Computed values

DD-PBE0 on HSE06 geometries gives an In-vacancy complex in diamond-cubic germanium (Fd-3m) (at the measured lattice, charge 0, spin 1/2, about C2h symmetry, nucleus: Ge with 4 Ge at 2.45 to 2.49 Å, 2.49 Å from the atom with the most spin, mean of 2 alike) (remark: probably depends on the cell's size; sensitive to the k-mesh; rough, as it's sensitive to the k-mesh; the isotropic part lacks core polarization) an isotropic ⁷³Ge hyperfine constant of -6.96 MHz and a ⁷³Ge dipolar hyperfine constant T (A∥ = a_iso + 2T) of -0.17 MHz.